Calculated properties

When MgCd3S4 (space group P-4m2) is calculated with DFT-r2SCAN (remark: without LO-TO splitting), the highest-frequency Γ mode without LO–TO splitting is 358 1/cm.